{"compound": "In3GaSe3S", "space_group": "Pm", "method": "PET-OMat-S+D3(BJ) (machine-learned potential)", "ΔHf [eV atom⁻¹]": -0.53}
{"compound": "orthorhombic W3GeSi5", "space_group": "Fmm2", "system": "neutral point defect Va(Si) (next to 3 Ge, 2 Si and 5 W), relative to the pure elements, supercell of 27 atoms", "method": "r2SCAN", "formation energy E_f [eV]": 2.12}